First-principles data

tetragonal Ir4 Mg1 Sc5 (P4/mmm, tetragonal), (110) face, d_slab = 8.9 Å | PET-MAD-S 1.6 (machine-learned potential) | surface energy 1.68 J/m²